Simulation summary

Within PBE, a two-dimensional crystal of Hf2SnS5O (remark: doubtful: it includes the strain energy of another functional's geometry) is found to have a ΔE_mix vs. isostructural 2D Hf2SnS6 and 2D Hf2SnO6 of 39.45 meV/atom.
A sheet of Hf2SnS3O3 was studied in PBEsol (remark: doubtful), where its ΔE_mix vs. isostructural 2D Hf2SnS6 and 2D Hf2SnO6 equals -34.77 meV/atom.